DFT results

MgCu2-type ZrFe2(311) slab | r2SCAN meta-GGA | work function 3.86 eV
Ca2Pt4Al3 in Cmce, (101) surface | r2SCAN meta-GGA | work function 4.14 eV
Pr2GaTe (praseodymium gallium telluride) in Cmcm, (010)-oriented surface | r2SCAN meta-GGA | work function 3.61 eV
Ta4Os in I4/m, (121) surface | r2SCAN meta-GGA | work function 4.68 eV
ScNbC2 (scandium niobium carbide) in R-3m, (10-14)-oriented surface | r2SCAN meta-GGA | work function 4.21 eV
Y2Rh3Al intermetallic in R-3m, (12-32)-oriented surface | r²SCAN+rVV10 | work function 3.64 eV
Sc2SnC (scandium tin carbide) in P63/mmc, (10-10)-oriented surface | r2SCAN meta-GGA | work function 3.30 eV
Ti3Al5 intermetallic in P4/mmm, (201)-oriented surface | r2SCAN meta-GGA | work function 4.43 eV
C40 tantalum digermanide(10-10) slab | r2SCAN meta-GGA | work function 4.27 eV
NiPt3Si4 in P21/m, (210) surface, no spin | r2SCAN meta-GGA | work function 5.21 eV
LiPdAl2 intermetallic in Fm-3m, (110)-oriented surface | DFT (PBEsol) | work function 3.80 eV
ZrPd5Si (zirconium palladium silicide) in P4/mmm, (113)-oriented surface | r2SCAN meta-GGA | work function 4.79 eV